Q: What does r²SCAN+rVV10 give for lead sulphide in Pnma?
A: The D$_{calc}$ is 7.58 g cm⁻³, the ΔE vs. competing phases is 14 meV atom⁻¹ and the E$_{coh}$ is 3.75 eV atom⁻¹.
Experiment gives PbS (Fm-3m) a cohesive energy of 570 kJ/mol (heats of formation). Experiment gives PbS (cubic, Fm-3m) a density of 7500 kg/m³ (299 K).

Q: What does r²SCAN give for Bi12AlO20 in I23?
A: The D$_{calc}$ is 9.19 g cm⁻³, the ΔE vs. competing phases is 31 meV atom⁻¹, the E$_{coh}$ is 4.06 eV atom⁻¹ and the DOS at the Fermi level is 0.38 per eV per atom.